Calculated properties

compound; method; remark; nearest-neighbor W distance at the lowest-energy site [angstrom]; adatom height at the lowest-energy site, relative to the outermost atom of the clean surface [angstrom]; Bader charge at the lowest-energy site [e]; adatom local spin magnetic moment, magnitude, by Hirshfeld analysis at the energetically most favorable site [μB]
single Ru adatom on W(110) with Cu in a quarter of its top layer; r²SCAN+rVV10; the added element's arrangement is assumed; 2.39; 1.77; -0.63; 0.00